Calculated properties

Crystal & Space group & Functional & Remark & Highest zone-center phonon [cm-1] \\
\hline
intermetallic HfSn$_{2}$ & Cmcm & HISS & without LO-TO splitting & 188 \\
HfSi$_{2}$C$_{3}$ & Pmm2 & PBEsol & without LO-TO splitting & 812 \\